Simulation summary

Q: What does r2SCAN+rVV10 give for orthorhombic Al1 Ga2 N3 in Cmc2₁?
A: The mass density is 5.25 g/cc and the cohesive energy of the solid is 5.07 eV atom⁻¹.

Q: What does DFT (r2SCAN) give for Co5Al4Si6 in R-3m?
A: The mass density is 4.75 g/cc, the energy above the convex hull of competing phases is 85 meV/atom, the cohesive energy of the solid is 4.74 eV atom⁻¹ and the electronic density of states at the Fermi level N(EF) is 0.59 per eV per atom.

Q: What does r2SCAN+rVV10 give for orthorhombic Ca2 Cu2 Sn3 in Cmcm?
A: The mass density is 5.88 g/cc, the energy above the convex hull of competing phases is 40 meV/atom, the cohesive energy of the solid is 3.73 eV atom⁻¹ and the electronic density of states at the Fermi level N(EF) is 0.36 per eV per atom.

Task: estimate the DFT (r2SCAN) result for Fe5Pd in Cmmm.
Answer: mass density 8.52 g/cc, energy above the convex hull of competing phases 29 meV/atom, cohesive energy of the solid 4.59 eV atom⁻¹ and electronic density of states at the Fermi level N(EF) 0.58 per eV per atom

Q: What does DFT (PBEsol) give for hexagonal C4 N3 Pt1 Ta4 W4 in P6̄m2?
A: The mass density is 16.19 g/cc, the energy above the convex hull of competing phases is 67 meV/atom and the electronic density of states at the Fermi level N(EF) is 0.31 per eV per atom.

Task: estimate the r2SCAN+rVV10 result for PbCd2Zn4In8Se20 in P1.
Answer: mass density 5.55 g/cc, energy above the convex hull of competing phases 38 meV/atom and cohesive energy of the solid 3.18 eV atom⁻¹

Q: What does DFT (r2SCAN) give for monoclinic Ga2 La1 Nd1 O6 in P2₁/m?
A: The mass density is 7.36 g/cc and the energy above the convex hull of competing phases is 2 meV/atom.

Task: estimate the DFT (r2SCAN) result for orthorhombic Al6 Ni9 Si10 in Imm2.
Answer: mass density 4.93 g/cc, energy above the convex hull of competing phases 20 meV/atom, cohesive energy of the solid 4.90 eV atom⁻¹ and electronic density of states at the Fermi level N(EF) 0.20 per eV per atom

Q: What does DFT (r2SCAN) give for triclinic Ag24 Pd11 Te1 in P1?
A: The mass density is 10.78 g/cc, the energy above the convex hull of competing phases is 16 meV/atom, the cohesive energy of the solid is 3.31 eV atom⁻¹ and the electronic density of states at the Fermi level N(EF) is 0.31 per eV per atom.

Q: What does r2SCAN+rVV10 give for orthorhombic Mo1 Nb2 O8 in Cmcm?
A: The mass density is 4.47 g/cc, the energy above the convex hull of competing phases is 100 meV/atom and the cohesive energy of the solid is 6.38 eV atom⁻¹.

Task: estimate the r2SCAN+rVV10 result for triclinic As1 In3 Se6 in P1̄ (spin polarisation off).
Answer: mass density 5.76 g/cc and cohesive energy of the solid 3.24 eV atom⁻¹

Task: estimate the r2SCAN+rVV10 result for cubic F1 Na3 Po1 in Pm3̄m.
Answer: mass density 4.69 g/cc, energy above the convex hull of competing phases -8 meV/atom and cohesive energy of the solid 3.11 eV atom⁻¹